Simulation summary

MoN2Ti (space group P63/mmc), (0001) biaxial strain, ε = -3%; PET-OMat-S (machine-learned potential); lowest zone-center optical phonon frequency (negative if imaginary): 133.9 1/cm